With rev-vdW-DF2 with HSE06 band edges, we obtain for Mg_i in Zn4SeS3 [#215] (chemically ordered alloy, elemental reservoirs (Δμi = 0 for all species)) (remark: a lower state may be missing; not checked against measurements) a formation energy with Fermi level in mid gap of 0.63 eV and a most stable charge with Fermi level in mid gap of 2 e.